First-principles data

DFT-r2SCAN gives actinium zirconium oxide (Ac2Zr2O7) [Fd-3m, #227] a mean Bader charge (Ac) of 2.28 e, a mean Bader charge (Zr) of 2.69 e and a mean Bader charge (O) of -1.42 e.
DFT-r2SCAN gives Mg2Au3Zn4 intermetallic [C2/m, #12] a mean Bader charge (Mg) of 1.61 e, a mean Bader charge (Au) of -1.19 e and a mean Bader charge (Zn) of 0.09 e.